Simulation summary

Task: estimate the PBEsol+DMFT result for VWS3Se in P3m1 (at 2 GPa).
Answer: theoretical E_gap 0.00 eV

Q: What does HSE give for CdGa4Sb4Se in R3m (+1.6% biaxial strain in the (0001) plane, other dimensions held)?
A: The theoretical E_gap is 0.60 eV.

Q: What does HSE give for Sr4Li3AgTe4F4 in I-42m (-2% uniaxial strain along [110])?
A: The theoretical E_gap is 3.22 eV.

Task: estimate the vdW-DF2 result for MgCd2Zn2O5 in I-4m2.
Answer: theoretical E_gap 0.69 eV